Computed values

Task: estimate the DFT (r2SCAN) result for the (100) surface of VPd7 [I4/mmm] (5.8 Å film).
Answer: density of states within about 0.2 eV of the Fermi energy 0.996 states/eV per atom, spin polarization P close to the Fermi level 32.64 % and maximum local spin moment 1.949 μ_B

Q: What does DFT (r2SCAN) give for Rb2PdSSe [Cm]?
A: The average volume per atom is 28 Å³/atom.

Q: What does r2SCAN+D3(BJ) give for the (100) surface of SrMgAgSn2 [I-4m2] (6.9 Å film)?
A: The electron work function is 3.7 eV.

Task: estimate the BEEF-vdW result for the (100) facet of potassium sodium vanadium selenide KNa2VSe4 [I-42m] (3.7 Å film).
Answer: conduction band minimum below the vacuum level 4.3 eV

Q: What does PET-MAD-S 1.6 (machine-learned potential) give for the barium magnesium molybdenum oxide Ba2MgMoO6 [Fm-3m]?
A: The average volume per atom is 13 Å³/atom.

Task: estimate the PET-OMAD-S (machine-learned potential) result for the cesium palladium sulfide Cs2PdS2 [Cmc21].
Answer: bulk modulus B 32 GPa

Q: What does hybrid DFT (HSE06) give for the Li(i)^{0} defect in Ge8SSe6Te [P1] (32-atom cell)?
A: The calculated ε(lowest unoccupied) − ε(highest occupied) is 0.000 eV.

Task: estimate the DFT (PBEsol) result for the (11-20) facet of magnesium nickel silicide Mg2NiSi [P63/mmc] (10.2 Å film).
Answer: γ_surf 1.2 J/m²

Task: estimate the DFT (r2SCAN) result for the Ga(Co) defect in cobalt platinum fluoride CoPtF6 [R-3] (1 in 4).
Answer: energy of substitution -1.2 eV

Q: What does r2SCAN+D4 give for AgCu2Al2In2 [Amm2]?
A: The average volume per atom is 17 Å³/atom.

Task: estimate the DFT (PBEsol) result for the Rh-Pt-Cu-Ni compound RhPt2Cu2Ni3 [C2/m].
Answer: density of states within about 0.4 eV of the Fermi energy 1.415 states/eV per atom, max. Γ phonon freq. (computed cell) 282.3 cm⁻¹ and mixing energy relative to RhPt2Cu5 and RhPt2Ni5 in the I4/mmm structure -4.288 meV atom⁻¹

Task: estimate the DFT (PBEsol) result for CuAl5 [Pmmm].
Answer: lowest optical phonon frequency at Γ (imaginary shown as negative) 99.24 cm⁻¹